W2NiP3 in C2/m
functional: DFT-PBEsol
mean density of states in a window of roughly ±0.4 eV centred on EF: 0.431 states/eV per atom

TaVMn2Ir2Al2 in P-4m2, neutral Ir-on-V antisite, 32-atom cell
functional: DFT-r2SCAN
mean density of states in a window of roughly ±0.4 eV centred on EF: 0.222 states/eV per atom

ZrTi6N7 in I4/mmm, Cl substituting for N (site 1 of 4), 14.3% Cl
functional: DFT (LDA)
mean density of states in a window of roughly ±0.4 eV centred on EF: 0.456 states/eV per atom

Zr6FeZn in C2/m
functional: DFT-HSE06
mean density of states in a window of roughly ±0.4 eV centred on EF: 0.791 states/eV per atom
spin polarisation near the Fermi level: -8.61 %
maximum local spin moment: 2.527 μB

AlV2ScO6 in R3, #146, Si_Al, substitution level 1/4
functional: DFT-HSE06
mean density of states in a window of roughly ±0.4 eV centred on EF: 0.006 states/eV per atom
net μ_spin per cell: 17 μB
maximum local spin moment: 2.223 μB

Al3In3N2As4 in P3m1, #156, S_As (site 3 of 4), substitution level 1/12
functional: DFT-PBEsol
mean density of states in a window of roughly ±0.4 eV centred on EF: 0.107 states/eV per atom

Sb3Se4 in R-3m, #166, neutral Va_Sb (site 1 of 2), 49-atom supercell
functional: r2SCAN+D4
mean density of states in a window of roughly ±0.4 eV centred on EF: 0.299 states/eV per atom

Al3Ni2PdHf3 in P-62m, #189
functional: DFT-r2SCAN
mean density of states in a window of roughly ±0.4 eV centred on EF: 0.408 states/eV per atom

Nb4MoS10 in R3m
functional: rev-vdW-DF2
mean density of states in a window of roughly ±0.4 eV centred on EF: 0.583 states/eV per atom

A15 PtTi3, Bi_Ti, substitution level 1/24
functional: OFR2
mean density of states in a window of roughly ±0.4 eV centred on EF: 1.147 states/eV per atom

Ga2Pd5Mg in I4/mmm, #139, neutral Va_Pd (next to 4 Ga, 2 Mg and 6 Pd), 32-atom supercell
functional: DFT (LDA)
mean density of states in a window of roughly ±0.4 eV centred on EF: 0.291 states/eV per atom

Al2FeTa6 in P-62m, #189
functional: LAK
mean density of states in a window of roughly ±0.4 eV centred on EF: 0.565 states/eV per atom